- decomposition of surface-bound CH3CH2I to surface-bound CH3CHI and H on Ru(0001) with 5.9 coadsorbed CH3 per nm², 1.02 nm² cell: r2SCAN+rVV10//rev-vdW-DF2 (remark: the same calculation in rev-vdW-DF2 missed its lab check on clean surfaces' barriers; the barrier may be too high, as the path starts above the reactants' lowest state) activation barrier from the adsorbed reactant 0.82 eV
- SnS2 (P-3m1), 1T polytype, in tension along [10-10], other stresses relaxed: optB88-vdW (remark: the same calculation in r2SCAN+rVV10 missed its lab check; in r2SCAN+rVV10 an instability sets in before the peak) ideal tensile strength (first peak of the true stress) 9.35 GPa
- MgO (Fm-3m), F on O's site next to interstitial H, charge +1, spin 1/2, about C3v symmetry, nucleus: Mg with 6 O at 2.08 to 2.12 Å, 3.59 Å from the atom with the most spin, mean of 6 alike: r2SCAN on HSE06 geometries (remark: this charge is never the stable one; the isotropic part lacks core polarization) isotropic ²⁵Mg hyperfine coupling a -0.81 MHz, axial ²⁵Mg hyperfine coupling b (A∥ = a + 2b) -0.20 MHz
- Cl/NH-terminated β-Si3N4(0001) (6.0 Cl/nm², 6.0 NH/nm²), etch step (*N)2(*NH)SiCl + HCl(g) → (*N)(*NH)SiCl2 + *NH (HCl breaking the Si-N back bond (to *N)), 1.50 nm² cell: r2SCAN+rVV10 (remark: the saddle covers only a later part of the step; the saddle may be that of another motion) change in the cell's outward dipole (at the transition state, from the surface before the step) -0.14 e Å
- unsupported 8-cation-layer (011) slab cleaved from ferroelectric o-HfO2 (Pca21), polar axis c, with 3 H2O taken up on each face per 37 Å² cell: LDA on r2SCAN+rVV10 geometries (remark: the same calculation in r2SCAN+rVV10 missed its lab check; includes the effect of the field from its faces' net charge; the bare film is only metastable) energy change from the bare film (per H2O taken up, negative if favorable) -1.794 eV
- cubic yttria (Ia-3, No. 206), nitrogen substituting for oxygen adjacent to fluorine substituting for oxygen, charge -1, spin 1/2, about C1 symmetry, nucleus: Y with 6 O at 2.24 to 2.38 Å, 3.82 Å from the atom with the most spin: r2SCAN on HSE06 geometries (remark: this charge is never the stable one) net spin on the atom (in its Voronoi cell) 0.138 electrons
- tantalum nitride (Ta4N5) (I4/m, No. 87), lanthanum substituting for tantalum: PBEsol on r2SCAN geometries (remark: not checked against measurements) solution energy (against bulk La and bulk Ta) 2.78 eV
- reactant complex of the gas-phase oxidative addition Rh(Me-amd)(CO) + H2S → RhH(Me-amd)(SH)(CO), singlet; Me-amd: N,N'-dimethylacetamidinate: ωB97X-D3(BJ) S-H distance (bond that the reaction breaks) 1.35 Å, S-H Mayer bond order (bond that the reaction breaks) 0.94, Rh-S distance (bond that the reaction forms) 2.29 Å, Rh-S Mayer bond order (bond that the reaction forms) 0.67, Rh-H distance (bond that the reaction forms) 2.98 Å, Rh-H Mayer bond order (bond that the reaction forms) 0.00